Calculated properties

Within r²SCAN+rVV10, La_Hf at the 180° domain wall on (010) in polar orthorhombic Hf₀.₅Zr₀.₅O₂ (space group Pca2_1) (Pbca-like DW, reversed tetragonal mode, in-register polar layers, c-layered cations, q = -1, defect at nonpolar parent position (0, 0, 0), A_DW = 53 Å² per defect, DW motion via the through-cation-plane O path) (remark: not checked against measurements; uncorrected for its images' field, which can attract the wall) is found to have a domain-wall step barrier through the defect, easier direction of 0.745 eV, a barrier to the wall stepping through the defect in the less favourable direction of 0.838 eV, an overall energy barrier for the domain wall to pass the defect, easier direction of 0.855 eV and a highest overall energy barrier for domain-wall motion past the defect in the harder direction of 0.934 eV.
Within r²SCAN on r²SCAN+rVV10 geometries, substitutional Al_Ti at the 180° domain boundary on (100) in tetragonal PbTiO₃ (epitaxially strained to SrTiO₃ (a and b fixed), charge state q = -1, defect at fractional coordinates (0.5, 0.5, 0.5) of the non-polar parent cell, one defect per 65 Å² of wall, planar wall motion) (remark: not checked against measurements; uncorrected for its images' field, which can attract the wall) is found to have a domain-wall step barrier through the defect, easier direction of 0.230 eV, a barrier to the wall stepping through the defect in the less favourable direction of 0.230 eV, an overall energy barrier for the domain wall to pass the defect, easier direction of 0.454 eV and a highest overall energy barrier for domain-wall motion past the defect in the harder direction of 0.455 eV.
Al_Hf at the 180° domain wall on (100) in polar orthorhombic Hf₀.₅Zr₀.₅O₂ (space group Pca2_1) (tetragonal pattern preserved, polar layers aligned, layered cation ordering alternating along c, charge state -1, defect at (0, 0, 0) in the nonpolar parent cell, one defect per 51 Å² of wall area, wall motion with O remaining inside its cation tetrahedron) was studied in r²SCAN on r²SCAN+rVV10 geometries (remark: not checked against measurements; the fixed cell favours places midway through a step; depends on the cell's width; uncorrected for its images' field, which can attract the wall), where its domain-wall step barrier through the defect, easier direction equals 0.087 eV, its barrier to the wall stepping through the defect in the less favourable direction equals 0.088 eV, its overall energy barrier for the domain wall to pass the defect, easier direction equals 0.317 eV and its highest overall energy barrier for domain-wall motion past the defect in the harder direction equals 0.350 eV.
a proton attached to N at the 180° (101̄0) domain boundary in wurtzite-type AlN (zigzag-type IDB*, defect charge state +1, defect coverage of one per 185 Å² of wall, planar wall displacement) was studied in LDA on r²SCAN+rVV10 geometries (remark: not checked against measurements; the path didn't fully converge; uncorrected for its images' field, which can attract the wall), where its domain-wall step barrier through the defect, easier direction equals 4.796 eV, its barrier to the wall stepping through the defect in the less favourable direction equals 5.496 eV, its overall energy barrier for the domain wall to pass the defect, easier direction equals 6.366 eV and its highest overall energy barrier for domain-wall motion past the defect in the harder direction equals 6.441 eV.
a vacancy of O at the 180° domain wall on (010) in polar orthorhombic (Pca21) Hf0.5Zr0.5O2 (with the tetragonal pattern reversed and the polar layers in register, which is locally Pbca, cations ordered in planes that alternate along c, charge +1, defect at (0.25, 0.25, 0.25) of the non-polar parent's cell, 4-fold O site, one defect per 53 Å² of wall, wall moving with oxygen crossing the cation plane) was studied in r²SCAN on r²SCAN+rVV10 geometries (remark: not checked against measurements; uncorrected for its images' field, which can attract the wall), where its domain-wall step barrier through the defect, easier direction equals 0.976 eV, its barrier to the wall stepping through the defect in the less favourable direction equals 1.010 eV, its overall energy barrier for the domain wall to pass the defect, easier direction equals 1.028 eV and its highest overall energy barrier for domain-wall motion past the defect in the harder direction equals 1.033 eV.
Within HSE06 on r²SCAN+rVV10 geometries, W in place of Zr at the 180° domain wall on (010) in polar orthorhombic (Pca21) ZrO2 (with the tetragonal pattern reversed and the polar layers in register, which is locally Pbca, charge +2, defect at (0, 0, 0) of the non-polar parent's cell, one defect per 54 Å² of wall, wall moving with oxygen crossing the cation plane) (remark: not checked against measurements; uncorrected for its images' field, which can attract the wall) is found to have a domain-wall step barrier through the defect, easier direction of 0.895 eV, a barrier to the wall stepping through the defect in the less favourable direction of 0.966 eV, an overall energy barrier for the domain wall to pass the defect, easier direction of 1.078 eV and a highest overall energy barrier for domain-wall motion past the defect in the harder direction of 1.079 eV.
Zr replacing Al at the 180° (101̄0) DW in wurtzite-phase AlN (zigzag-type IDB*, defect charge state +1, defect coverage of one per 185 Å² of wall, planar wall displacement) was studied in HSE06 on r²SCAN+rVV10 geometries (remark: not checked against measurements; uncorrected for its images' field, which can attract the wall), where its domain-wall step barrier through the defect, easier direction equals 5.384 eV, its barrier to the wall stepping through the defect in the less favourable direction equals 5.409 eV, its overall energy barrier for the domain wall to pass the defect, easier direction equals 5.995 eV and its highest overall energy barrier for domain-wall motion past the defect in the harder direction equals 5.996 eV.
Within LDA on r²SCAN+rVV10 geometries, Mg replacing Al at the 180° (101̄0) DW in wurtzite-phase AlN (zigzag polarity inversion boundary (IDB*), -2% biaxial strain normal to [0001], defect charge -1 e, one defect for every 92 Å² of boundary, boundary forced to advance as a plane) (remark: not checked against measurements; uncorrected for its images' field, which can attract the wall) is found to have a domain-wall step barrier through the defect, easier direction of 3.605 eV, a barrier to the wall stepping through the defect in the less favourable direction of 3.804 eV, an overall energy barrier for the domain wall to pass the defect, easier direction of 3.820 eV and a highest overall energy barrier for domain-wall motion past the defect in the harder direction of 3.828 eV.
Li replacing Zn at the 180° (112̄0) DW in wurtzite-phase ZnO (a-plane (armchair) inversion domain boundary, q = -1, one defect in every 116 Å² of boundary, no bowing during motion) was studied in LDA on r²SCAN+rVV10 geometries (remark: not checked against measurements; uncorrected for its images' field, which can attract the wall), where its domain-wall step barrier through the defect, easier direction equals 1.004 eV, its barrier to the wall stepping through the defect in the less favourable direction equals 1.004 eV, its overall energy barrier for the domain wall to pass the defect, easier direction equals 1.062 eV and its highest overall energy barrier for domain-wall motion past the defect in the harder direction equals 1.062 eV.
Within PBEsol on r²SCAN+rVV10 geometries, a nitrogen vacancy located in the (213̄0) 180° domain wall of wurtzite-structure AlN (IDB*, 1 kink/2½ cells, kinks shift with the DW step, ε_biaxial = +4% ⊥ polar axis, q = +1, 1 defect/83 Å² of DW) (remark: not checked against measurements; uncorrected for its images' field, which can attract the wall) is found to have a domain-wall step barrier through the defect, easier direction of 0.315 eV, a barrier to the wall stepping through the defect in the less favourable direction of 0.317 eV, an overall energy barrier for the domain wall to pass the defect, easier direction of 0.723 eV and a highest overall energy barrier for domain-wall motion past the defect in the harder direction of 0.739 eV.
Be in place of Ga at the 180° domain wall on (10-10) in wurtzite GaN (the zigzag inversion boundary IDB*, charge -1, one defect per 99 Å² of wall, wall moving held flat) was studied in r²SCAN on r²SCAN+rVV10 geometries (remark: not checked against measurements; uncorrected for its images' field, which can attract the wall), where its domain-wall step barrier through the defect, easier direction equals 3.219 eV, its barrier to the wall stepping through the defect in the less favourable direction equals 3.355 eV, its overall energy barrier for the domain wall to pass the defect, easier direction equals 3.566 eV and its highest overall energy barrier for domain-wall motion past the defect in the harder direction equals 3.566 eV.
Within r²SCAN+rVV10, B replacing Al at the 180° (213̄0) DW in wurtzite-phase AlN (IDB*, 1 kink/2½ cells, kinks shift with the DW step, ε_biaxial = +4% ⊥ polar axis, q = 0, 1 defect/83 Å² of DW) (remark: not checked against measurements) is found to have a domain-wall step barrier through the defect, easier direction of 0.656 eV, a barrier to the wall stepping through the defect in the less favourable direction of 0.686 eV, an overall energy barrier for the domain wall to pass the defect, easier direction of 0.873 eV, a highest overall energy barrier for domain-wall motion past the defect in the harder direction of 0.873 eV and a DW migration barrier, defect-free, same wall area of 0.665 eV.